Simulation summary

When an O atom (in CH3O2S; bonded to S, and to Ru of the surface; one of 2 alike) of reacted MeSO3H (split into CH3O2S (on Ru) and OH (on Ru)) on clean Ru(0001) (coverage 0.99 per nm²) is calculated with r²SCAN on r²SCAN+rVV10 geometries (remark: other products may be lower), the Bader charge on O in the ground state is -1.24 e, the QTAIM charge of O in the presence of the core hole, including the hole's charge is -0.78 e and the ΔN_Bader of the adsorbate (core-hole state minus ground state, overestimates charge transfer) is 0.64. We ran r²SCAN on r²SCAN+rVV10 geometries on a surface O atom (bonded to H and Al, and to B of the adsorbate; donating 2 H bonds to O; 0.3 Å above the adsorbate-free surface's top heavy atom) beside intact adsorbed BMe3 on hydroxylated α-Al₂O₃(0001) slab carrying 15.3 bridging OH groups per square nanometer of surface (coverage 0.73 per nm²) and found that its Bader charge on O in the ground state is -1.51 e and its QTAIM charge of O in the presence of the core hole, including the hole's charge is -0.94 e. When an O atom (bonded to 2 H, and to Ir of the surface) of intact adsorbed H2O on clean Ir(111) (coverage 0.98 per nm²) is calculated with r²SCAN on r²SCAN+rVV10 geometries, the Bader charge on O in the ground state is -1.22 e, the QTAIM charge of O in the presence of the core hole, including the hole's charge is -0.96 e and the ΔN_Bader of the adsorbate (core-hole state minus ground state, overestimates charge transfer) is 0.46. We ran r²SCAN on r²SCAN+rVV10 geometries on a surface O atom (bonded to 2 Si; 2.4 Å below the surface's top heavy atom; one of 8 alike) of (101) surface of α-cristobalite SiO₂ with Si-CH₃ groups at a coverage of 4.9 nm⁻² and found that its Bader charge on O in the ground state is -1.63 e and its QTAIM charge of O in the presence of the core hole, including the hole's charge is -0.91 e. When a surface O atom (bonded to 2 Hf, and to Hf of the adsorbate; 0.6 Å below the adsorbate-free surface's top heavy atom) beside the adsorbed product of the step O-H* + HfBr4 → O-HfBr3* + HBr on hydroxylated m-HfO₂(1̄11) with terminal and bridging OH coverages of 2.3 and 2.3 nm⁻² (coverage 0.76 per nm²) is calculated with r²SCAN on r²SCAN+rVV10 geometries (remark: the product may have lower forms), the Bader charge on O in the ground state is -1.27 e and the QTAIM charge of O in the presence of the core hole, including the hole's charge is -0.78 e. We ran DFT (r2SCAN) on Sn on Ga's site next to a vacancy of Zn in InGaZnO4 (P2/m) (Ga and Zn ordered in rows, charge -1, atom: O with 1 Ga at 1.85 Å, 1 Zn at 1.95 Å and 1 Sn at 2.04 Å, 2.0 Å from the defect) and found that its ground-state Bader charge of O is -1.27 e and its shift in the QTAIM atomic charge of O from its value in the defect-free crystal is 0.03 e. We ran r²SCAN on r²SCAN+rVV10 geometries on a surface O atom (bonded to 3 Zr; 1.8 Å below the surface's top heavy atom; one of 4 alike) of surface-hydroxylated m-ZrO₂(001) (7.5 OH_br/nm²) and found that its Bader charge on O in the ground state is -1.32 e and its QTAIM charge of O in the presence of the core hole, including the hole's charge is -0.81 e. We ran r²SCAN on r²SCAN+rVV10 geometries on an O atom (in C3CoNO4; bonded to C; one of 3 alike) of reacted Co(CO)3(NO) (inserted into a surface Si-Si bond) on H/Si(100)-(2×1) (1 ML, one H per dimer atom) (coverage 0.85 per nm²) (remark: other products may be lower) and found that its Bader charge on O in the ground state is -1.14 e and its range of initial-state O 1s core-level shifts among like atoms (max − min) is 0.14 eV. When a Sr dopant on a Ga site in β-gallium oxide (charge -1, on the Ga site with 6 O at 1.94 to 2.07 Å) is calculated with DFT (r2SCAN), the mean Bader charge on 3 O atoms at 2.3 Å from the defect centre is -1.33 e, the mean Bader charge on 3 O atoms at 2.4 Å from the defect centre is -1.32 e, the Bader effective charge of an individual O atom at a distance of 3.0 Å from the defect center is -1.30 e, the mean Bader charge on 2 Ga atoms at 3.1 Å from the defect centre is 1.99 e, the mean Bader charge on 2 Ga atoms at 3.2 Å from the defect centre is 1.89 e and the Ga QTAIM charge (single atom, 3.3 Å from the defect centre, lower-valued of 2 site types there) is 1.89 e. We ran r²SCAN on r²SCAN+rVV10 geometries on a surface O atom (bonded to 3 Mo, and to Si of the adsorbate; 0.3 Å above the adsorbate-free surface's top heavy atom) beside reacted SiCl4 (split into Cl3Si (on O) and Cl (on Mo)) on Mo(110) with half a monolayer of O adsorbed at three-fold hollows in a (2×1) pattern (coverage 0.89 per nm²) (remark: other products may be lower) and found that its Bader charge on O in the ground state is -1.46 e and its QTAIM charge of O in the presence of the core hole, including the hole's charge is -0.92 e. When an O atom (bonded to 1 Al at 1.87 Å and 3 Mo at 2.06 to 2.29 Å; 2.9 Å from the defect's centre; 1.4 Å outside the electrode's outer plane) at interstitial H (1.1 Å outside the electrode's outer plane) in a stack of amorphous Al₂O₃ layer between (110)-oriented molybdenum electrodes with an additional 6.2 oxygen atoms per square nanometre is calculated with DFT (r2SCAN) (remark: one small model of the interface; the stack has a lower, rebuilt form), the Bader charge on O in the ground state is -1.34 e. When the H–Al complex (Hᵢ–Al_Zr) in HfZrO₄ (HZO) (Pc, No. 7) (polar orthorhombic phase, Hf and Zr in alternate (001) planes, charge 0, atom: O with 1 H at 0.98 Å, 1 Al at 1.96 Å, 1 Hf at 2.38 Å and 1 Zr at 2.45 Å, 1.0 Å from the defect) is calculated with DFT (r2SCAN), the ground-state Bader charge of O is -1.45 e and the shift in the QTAIM atomic charge of O from its value in the defect-free crystal is -0.13 e. When an O atom (in ClMoO2; bonded to Mo) of the adsorbed product of the step O-H* + MoO2Cl2 → O-MoO2Cl* + HCl on hydroxylated hexagonal La2O3(0001), with 10.0 OH per nm² (coverage 0.83 per nm²) is calculated with r²SCAN on r²SCAN+rVV10 geometries (remark: one of several forms of this termination; the surface is metastable, as it has a lower form; the product may have lower forms; a little less sure, as it converged slowly), the QTAIM charge of O in the presence of the core hole, including the hole's charge is -0.54 e and the ΔN_Bader of the adsorbate (core-hole state minus ground state, overestimates charge transfer) is 0.39. We ran DFT (r2SCAN) on an O atom (bonded to 1 Al at 1.85 Å and 2 Hf at 2.03 to 2.73 Å; 2.0 Å into the amorphous HfO2 from the electrode's outer plane) in a stack of amorphous HfO2 between Ti3AlC(001) electrodes (remark: one small model of the interface; the stack's own moments are left out) and found that its Bader charge on O in the ground state is -1.54 e and its on-site electron population difference, core-hole state minus ground state, in bands within ~1 eV of EF is -0.01. We ran DFT (r2SCAN) on the Nb–Ga complex (Nb_Sn–Ga_Sn) in rutile tin dioxide (charge 0) and found that its mean Bader charge on 2 O atoms at 1.3 Å from the defect centre is -1.21 e, its mean Bader charge on 2 O atoms at 2.5 Å from the defect centre is -1.27 e, its mean Bader charge on 2 O atoms at 2.6 Å from the defect centre is -1.26 e, its mean Bader charge on 2 O atoms at 3.3 Å from the defect centre is -1.29 e, its mean Bader charge on 2 O atoms at 3.5 Å from the defect centre is -1.28 e and its mean Bader charge on 2 O atoms at 3.9 Å from the defect centre is -1.29 e. When the O–O complex (Oᵢ–Oᵢ) in c-indium oxide (charge 0) is calculated with DFT (r2SCAN), the Bader effective charge of an individual O atom at a distance of 4.1 Å from the defect center is -1.28 e. When an O atom (bonded to H and C, and to W of the surface) of intact adsorbed HCOOH on clean W(110) (coverage 0.88 per nm²) is calculated with r²SCAN on r²SCAN+rVV10 geometries, the Bader charge on O in the ground state is -1.21 e, the QTAIM charge of O in the presence of the core hole, including the hole's charge is -0.82 e and the ΔN_Bader of the adsorbate (core-hole state minus ground state, overestimates charge transfer) is 0.54. When F on O's site in ZrSiO4 (I41/amd) (charge +1) is calculated with DFT (r2SCAN), the mean Bader charge on 2 O atoms at 2.8 Å from the defect centre is -1.48 e, the mean Bader charge on 2 O atoms at 2.9 Å from the defect centre is -1.48 e, the mean Bader charge on 2 O atoms at 3.1 Å from the defect centre is -1.48 e, the Bader effective charge of an individual Si atom at a distance of 3.2 Å from the defect center is 3.19 e, the Bader effective charge of an individual O atom at a distance of 3.3 Å from the defect center is -1.49 e and the Bader effective charge of an individual O atom at a distance of 4.2 Å from the defect center is -1.46 e. We ran r²SCAN on r²SCAN+rVV10 geometries on a surface O atom (bonded to Ti, and to Ti of the adsorbate; accepting an H bond from O; level with the adsorbate-free surface's top heavy atom) beside the adsorbed product of the step O-H* + Ti(NMe2)4 → O-Ti(NMe2)3* + HNMe2 on anatase TiO₂(001) hydroxylated to 4.7 terminal OH groups/nm² (coverage 0.78 per nm²) (remark: the real surface's full reconstruction is left out; the product may have lower forms) and found that its Bader charge on O in the ground state is -1.17 e and its QTAIM charge of O in the presence of the core hole, including the hole's charge is -0.74 e. When O_P at the (110) APB in InP (indium phosphide) (F4̄3m, No. 216) (after sliding sideways from the ideal structure, charge +1) is calculated with DFT (r2SCAN), the QTAIM charge of O in the site adjacent to the fault plane is -1.44 e, the nearest-neighbor distance of O on the site nearest the fault plane is 1.666 Å, the Bader charge of O far from the fault is -1.26 e and the dNN(O) far from the fault is 2.328 Å.